{"compound": "MoBr4", "space_group": "C2/m", "system": "neutral Mo vacancy, 30-atom cell, Mo-rich", "method": "r2SCAN+rVV10", "remark": "doubtful: the cell, or its vacuum, may be too small for this result", "defect formation enthalpy ΔHf [eV]": 3.51}
{"compound": "tavorite LiFeSO4F", "space_group": "P-1, #2", "system": "neutral sulfur vacancy (V_S), 32-atom cell, chemical potentials of the pure elements", "method": "HSE06", "remark": "doubtful: it includes the strain energy of another functional's geometry", "defect formation enthalpy ΔHf [eV]": 7.60}
{"compound": "ordered Ba0.5Sr0.25Ca0.25", "space_group": "P4mm, #99", "system": "(110)-oriented surface, 16.9 Å thick film", "method": "HISS+SOC", "remark": "doubtful: it includes the strain energy of another functional's geometry", "surface energy σ [J/m2]": 0.37}
{"compound": "ordered PtS0.2Se1.8", "space_group": "P3m1, #156", "system": "neutral interstitial selenium (Se_i), 45-atom cell, chemical potentials of the pure elements", "method": "HSE06+D3(BJ)", "remark": "doubtful: it includes the strain energy of another functional's geometry", "defect formation enthalpy ΔHf [eV]": 1.01}